tetragonal HfZrN2F2 [P-4m2, No. 115] | PBE | calculated band gap: 3.36 eV
tetragonal Mg-Al compound MgAl2 [I4/mmm, No. 139], under 4 GPa | r²SCAN | calculated band gap: 0.00 eV
Hg2Zn3S4Se [Imm2] | PBEsol | calculated band gap: 0.45 eV
MgZn6O7 [C2/m], +1.2% uniaxial strain along [010] | r²SCAN | calculated band gap: 1.89 eV
cubic Ag-Cu-Sn compound AgCu2Sn [F-43m, No. 216] | LDA (VWN) | calculated band gap: 0.00 eV
hexagonal Co-Cu-In-Ga compound Co2Cu2InGa [P-6m2, No. 187] | WC | calculated band gap: 0.00 eV
Ruddlesden–Popper Sr2FeO3F, biaxial ε_∥ = -0.5%, (001) plane | r²SCAN | calculated band gap: 0.00 eV
WSeTe [P63mc] | GLLB-SC | calculated band gap: 1.30 eV
hexagonal TiMoS2Te2 [P-6m2, No. 187] | rev-vdW-DF2 | calculated band gap: 0.00 eV
rhombohedral Al8P3NAs4 [R3m, No. 160] | HSEsol | calculated band gap: 0.34 eV
tetragonal lanthanum scandium aluminum selenide (La2ScAlSe6) [P4/mmm, No. 123] | mBJ | calculated band gap: 0.76 eV
CoNiSi4 [I41/amd] | TPSS | calculated band gap: 0.00 eV